compound & space group & system & theory & remark & result \\
\hline
gas-phase dissociative ionization e⁻ + RuCpEt(CO) → RuCp(CO) + C2H5⁺ + 2 e⁻ & - & - & PBE0-D3(BJ)//ωB97X-D3(BJ) & not checked against measurements & thermochemical threshold energy at 0 K 11.08 eV \\
amorphous In-Ga-Zn oxide (In:Ga:Zn = 4:1:1) & - & H atom (neighbours In at 2.05 Å (which has 5 O), In at 2.14 Å (5 O), In at 2.22 Å (5 O); nearest O at 2.65 and 2.65 Å) at an O vacancy holding two H (charge +2; as one H on metal and a hydroxyl; the missing O was bonded to 3 In and 1 Ga; nearest metals In at 2.2 Å, In at 2.2 Å, In at 2.3 Å, Ga at 2.4 Å and In at 3.1 Å) & LAK on r2SCAN geometries & such values missed their lab check, which had only other elements; a learned potential made the glass & quadrupole coupling C_Q of ²H 0.025 MHz; field-gradient asymmetry η 0.77 \\
baddeleyite (ZrO$_{2}$) & - & aluminum atom occupying a zirconium lattice site, total magnetization (μB): 2 for q = +1, 1 for q = 0 & r²SCAN & the same atoms are lower as another defect; the host also self-traps holes; from an extrapolated curve; such barriers missed their lab check, and real ones can be far lower & classical capture barrier from the configuration-coordinate curves (hole capture at charge 0) 0.17 eV; Marcus capture barrier (hole capture at charge 0) 0.17 eV \\
N substituting for one Ti atom at a depth of 1.8 Å in Si-terminated C54 TiSi$_{2}$(111) & - & lattice constants ordered a < b < c, nitrogen displaced from the site upon relaxation & RPBE on rescaled rev-vdW-DF2 geometries & the same calculation in rev-vdW-DF2 missed its lab check on pure metals; the clean surface is partly reconstructed; metastable, as the impurity lies over 1 eV lower away from the site & substitution energy (N taken from gaseous NH3 minus 3/2 H2, Ti returned to solid Ti) 4.64 eV; segregation energy (from the like site 4.7 Å deep, negative if this site is favored) 0.00 eV \\
short-circuited Mo(110)/Pca2_1-Hf$_{0.5}$Zr$_{0.5}$O$_{2}$(001)/Mo(110) heterostructure & - & 8 cation planes thick, ordered alloy, bcc Mo strained to fit the film, abrupt single-domain model, polarization counted from cubic fluorite, with 1 O added for each outermost cation at its top interface, polarized away from the top interface, at the interface that the polarization points toward & r2SCAN+rVV10 & not checked against measurements; the film reconstructed here & areal density of contacts from the film's O to the electrode's Mo 11.4 per nm²; shortest length of contacts from the film's O to the electrode's Mo 2.10 Å; mean length of contacts from the film's O to the electrode's Mo 2.17 Å; areal density of contacts from the film's Hf to the electrode's Mo 13.9 per nm²; shortest length of contacts from the film's Hf to the electrode's Mo 2.79 Å; mean length of contacts from the film's Hf to the electrode's Mo 3.28 Å \\
intralayer interstitial Fe in free-standing monolayer MoSe$_{2}$ (2H phase) & - & - & HSE06 & the same atoms are lower as another defect; not checked against measurements & binding energy of the free neutral atom to the sheet (positive if bound) -0.18 eV \\
gas-phase dissociative ionization e⁻ + SnCl3(NEtMe) → SnCl3⁺ + NEtMe + 2 e⁻ & - & - & r2SCAN-D4//ωB97X-D3(BJ) & not checked against measurements & thermochemical threshold energy at 0 K 10.96 eV \\
gas-phase dissociative ionization e⁻ + MoMe(CO)2 → MoMe(CO)⁺ + CO + 2 e⁻ & - & - & PBE0-D3(BJ)//ωB97X-D3(BJ) & not checked against measurements & thermochemical threshold energy at 0 K 8.76 eV \\
fluorinated β-Ga$_{2}$O$_{3}$ (010) surface with an F coverage of 11.6 nm⁻² & - & ligand transfer F* + Ga(CH3)3 → CH3* + GaF(CH3)2, which hands CH3 to a top Ga atom (originally bonded to 3 F and 2 O), lateral cell area of 1.37 nm² & HSE06-D3(BJ)//r2SCAN+rVV10 & not checked against measurements; the surface is metastable, as it has a lower form & reaction energy (from the separated reactants to the adsorbed products, before desorption) -2.57 eV; reaction energy (from the separated reactants to the separated products, in the surface's lowest form found) -0.59 eV \\
reactant complex of the gas-phase reaction Mo(cyclo[CH2CHCHCHCHCHCH])(CO)2 + cyclo[NHSiH2NHSiH2] → MoH(cyclo[CH2CHCHCHCHCHCH])(cyclo[NSiH2NHSiH2])(CO)2 & - & singlet; second reactant: a molecular model of a silazane ring of two Si; surface modeled: silicon nitride & ωB97X-D3(BJ) & - & total Hirshfeld charge on the first reactant's atoms 0.21 e \\
single-layer InSe stacked on polar single-layer Al$_{2}$Te$_{3}$ with the α-In$_{2}$Se$_{3}$ structure & - & InSe (1×1) on the four-coordinate face of the polar monolayer (1×1), the latter strained to match and polarized toward the interface & HSE06 on r2SCAN+rVV10 geometries & not checked against measurements & theoretical band gap 0.42 eV \\
gas-phase reaction Zr(N(CH3)2)4 + cyclo[NHSiH2NHSiH2] → Zr(NHSiH2NHSiH2N(CH3)2)(N(CH3)2)3 & - & second reactant: a molecular model of a silazane ring of two Si; surface modeled: silicon nitride & transition-state theory with Eckart tunneling on PBE0-D3(BJ)//ωB97X-D3(BJ) & not checked against measurements; a structure keeps a stray imaginary mode; overstated, as the saddle lies below the reactants & log10 of the rate constant in cm³ molecule⁻¹ s⁻¹ (100 °C, high-pressure limit) -9.6; log10 of the rate constant in cm³ molecule⁻¹ s⁻¹ (200 °C, high-pressure limit) -9.8; log10 of the rate constant in cm³ molecule⁻¹ s⁻¹ (300 °C, high-pressure limit) -10.8; log10 of the rate constant in cm³ molecule⁻¹ s⁻¹ (400 °C, high-pressure limit) -11.6 \\
low-density a-InGaZnO$_{4}$ (ρ = 4.75 g/cm³) & - & O atom (bonded to 2 In, 1 Ga and 1 Zn; 3.03 Å from the defect) at an O vacancy (charge +2; the missing O was bonded to 2 In and 1 Zn; nearest metals In at 2.5 Å, Zn at 2.6 Å, In at 2.7 Å, Ga at 3.3 Å and Ga at 3.6 Å) & HSE06 on r2SCAN geometries & such values missed their lab check; a learned potential made the glass; the structure isn't a minimum in HSE06; includes a lasting rearrangement of the glass; the sign means little, as η is near 1 & quadrupole coupling C_Q of ¹⁷O -3.48 MHz \\
Ta((CH3)3CN)(N(CH3)2)2 adsorbed on N-terminated ε-TaN(10-11) & - & - & r2SCAN+rVV10//rev-vdW-DF2 & the same calculation in rev-vdW-DF2 missed its lab check & formation energy (against Ta(s), CH4(g), NH3(g) and H2(g)) 2.07 eV \\
the gas-phase ligand exchange InCl3 + SiH3N(CH3)2 → In(N(CH3)2)Cl2 + SiH3Cl & - & - & collision-limit rate theory on ωB97M-V//ωB97X-D3(BJ) & not checked against measurements; no saddle was found, and the real rate may be far lower; the pair may be trapped as a complex & log10 of an upper bound on the rate constant in cm³ molecule⁻¹ s⁻¹ (100 °C, high-pressure limit) -16.5; log10 of an upper bound on the rate constant in cm³ molecule⁻¹ s⁻¹ (200 °C, high-pressure limit) -15.1; log10 of an upper bound on the rate constant in cm³ molecule⁻¹ s⁻¹ (300 °C, high-pressure limit) -14.2; log10 of an upper bound on the rate constant in cm³ molecule⁻¹ s⁻¹ (400 °C, high-pressure limit) -13.5 \\
a free-standing (100) film of 6 cation layers cut from monoclinic (P21/c) Hf0.5Zr0.5O2 & - & Hf and Zr in alternate planes, with 1 × (O replaced by 2 Cl) on each face per 27 Å² cell & r2SCAN on r2SCAN+rVV10 geometries & not checked against measurements & surface energy (mean of both faces, relative to the crystal and free HCl and H2O at 0 K) 1.04 J/m²; energy relative to the bulk monoclinic (P21/c) phase and free HCl and H2O at 0 K 298.2 meV per cation; energy change from the bare film (per O replaced by 2 Cl, taking up HCl and giving off H2O, negative if favorable) -1.355 eV; magnitude of the difference between its faces' vacuum levels 0.00 eV \\
hydroxylated anatase TiO2(001), with 4.7 terminal OH per nm² & - & reaction O-H* + MoO2Cl2 → O-MoO2Cl* + HCl (first ligand exchange), 1.28 nm² cell & rev-vdW-DF2//r2SCAN+rVV10 & r2SCAN+rVV10 missed its lab check on barriers & transition-state energy (relative to the separated reactants) -0.21 eV; reverse barrier (from the adsorbed products) 0.33 eV \\
Pt5 cluster adsorbed on the bare WC(0001) surface with W termination & - & most stable cluster geometry obtained, surface reaction not included & r2SCAN+rVV10 & this method missed its lab check; a larger cell may hold a lower, longer shape & binding energy per atom against isolated adatoms (positive if bound) 0.13 eV; energy to detach one atom as an isolated adatom 0.17 eV; energy per atom relative to the bulk metal -0.72 eV; binding energy per atom against free atoms (positive if bound) 6.83 eV; energy to split into adsorbed clusters of 3 and 2 atoms 0.33 eV \\
Ta & P42/mnm & Ru on Ta's site, the lowest of the inequivalent sites & RPBE on r2SCAN geometries & not checked against measurements & solution energy (against bulk Ru) -0.99 eV \\
additional bismuth atom in the amorphous Si$_{3}$N$_{4}$ matrix & - & net charge +1, mean of per-cell minimum-energy sites & r²SCAN & a learned potential made the glass; the guest binds to a flaw of the glass in some cells & Bader charge of Bi 1.43 e; net spin moment 0 μB \\
reaction Al(CH3CH(CH2)CH3)* + H* → Al* + CH3CH(CH3)CH3* on Al-terminated Al3Ti(110) & - & - & optB88-vdW//rev-vdW-DF2 & the same calculation in rev-vdW-DF2 missed its lab check & activation barrier from the separately adsorbed reactants 1.79 eV \\
wurtzite Al$_{0.75}$Sc$_{0.25}$N containing 2.08 at.% boron relative to total cations & - & unstressed single-domain crystal, disorder represented by a single Al$_{35}$Sc$_{12}$BN$_{48}$ quasirandom cell & HSE06 & not checked against measurements & piezoelectric constant e33 2.29 C/m²; piezoelectric constant e31 -0.71 C/m²; piezoelectric constant e15 -0.23 C/m²; piezoelectric constant e31,f of a clamped film -1.94 C/m² \\
amorphous Ga-Zn oxide (Ga:Zn = 1:1) & - & O atom (bonded to 1 Ga and 3 Zn; 2.60 Å from the defect) at an O vacancy holding one H (charge -1; as H on metal; the missing O was bonded to 3 Ga; nearest metals Ga at 1.8 Å, Ga at 1.9 Å, Ga at 2.3 Å, Zn at 3.1 Å and Zn at 3.2 Å) & HSE06 on r2SCAN geometries & such values missed their lab check; a learned potential made the glass; metals trap two of the electrons, and in HSE06 such forms are almost never as stable as charge +1 & quadrupole coupling C_Q of ¹⁷O 2.97 MHz \\
reaction Pt(PF3)4(g) + SiH3N(CH3)2(g) → PtSi(s) + HN(CH3)2(g) + 4 PF3(g) + H2(g) & - & - & ωB97M-V with measured sublimation enthalpies and rev-vdW-DF2's formation energy of the solid & this method missed its lab check & reaction enthalpy at 298 K 0.28 eV \\
Si & Fd-3m & cleavage through a sheet of C on Si sites in the (111) plane, 1.95 C per nm² or 1 per 4 primitive cells of the plane, neutral cell, cut between atomic planes 2.36 Å apart & r2SCAN+rVV10 on r2SCAN geometries & not checked against measurements; may be of another magnetic state & change in the rigid work of separation per C atom (from the pure crystal's) 0.26 eV; peak traction (in rigid separation, estimated at r2SCAN's peak opening) 24.1 GPa; relative change in the peak traction (from the pure crystal's, estimated at r2SCAN's peak opening) 6.0 % \\
clean TiN (100) facet & - & reaction [C2H5O]* + MoCl5 → Cl* + [C2H5O]MoCl4 at a full inhibitor layer of ethanol (bound by EtOH → C2H5O* + ½ H2; 6.7 per nm²), less one molecule per cell,, lateral cell area: 1.78 nm² & r2SCAN+rVV10 & not checked against measurements & reaction energy (from the separated reactants to the separated products) -0.23 eV \\
Si atom occupying an Ta site in amorphous Ta$_{4}$N & - & averaged over the different sites & r²SCAN & not checked against measurements; a learned potential made the glass & substitution energy (against bulk Si and bulk Ta) 0.13 eV \\
CCC/Ru(0001) & - & - & rev-vdW-DF2 & - & net Bader charge on the adsorbate -1.07 e; work function change on adsorption (one adsorbate per 1.02 nm²) 0.06 eV; highest harmonic wavenumber of the adsorbate 1403 cm-1 \\
α-cristobalite SiO2(101) with 4.9 NH2 per nm² & - & reaction N-H* + HfCl4 → N-HfCl3* + HCl (first ligand exchange), 1.63 nm² cell & r2SCAN+rVV10 & the surface is metastable, as it has a lower form & Hf-N distance at the transition state (a bond that the reaction forms) 2.20 Å; N-H distance at the transition state (a bond that the reaction breaks) 1.41 Å; Hf-Cl distance at the transition state (a bond that the reaction breaks) 3.99 Å; lower bound on the transition state's imaginary frequency 409 cm-1 \\
scandium–cesium neutral-atom pair in isolation & - & lowest electronic state found, unrestricted calculation & scalar-relativistic r2SCAN & - & expectation value of S² (0.25 Å apart) 2.01; expectation value of S² (0.3 Å apart) 2.11; expectation value of S² (0.35 Å apart) 1.79; expectation value of S² (0.4 Å apart) 2.01; expectation value of S² (0.45 Å apart) 2.01; expectation value of S² (0.5 Å apart) 2.01 \\
gas-phase reaction HfCpCl3 + Si(OH)(CH3)(OSiH3)2 → Hf(OSi(CH3)(OSiH3)2)Cl3 + CpH & - & second reactant: a molecular model of a silanol beside a methyl; surface modeled: a low-k organosilicate & ωB97M-V//ωB97X-D3(BJ) & not checked against measurements & reaction enthalpy at 298 K 3.0 kJ/mol; Gibbs energy of reaction at 100 °C and 1 bar 14.6 kJ/mol; Gibbs energy of reaction at 200 °C and 1 bar 18.2 kJ/mol; Gibbs energy of reaction at 300 °C and 1 bar 21.9 kJ/mol; Gibbs energy of reaction at 400 °C and 1 bar 25.8 kJ/mol \\
zinc blende GaAs & - & silicon atom occupying an arsenic lattice site next to a gallium vacancy, charge -2, atom: Ga with 1 Si at 2.40 Å and 3 As at 2.45 to 2.50 Å, 2.4 Å from the defect & PBEsol ΔSCF on r2SCAN geometries & such values missed their lab check, which had only other elements; one k-point can split like atoms by about 0.3 eV & core-level Ga 2p binding-energy shift (relative to the perfect crystal) -0.62 eV \\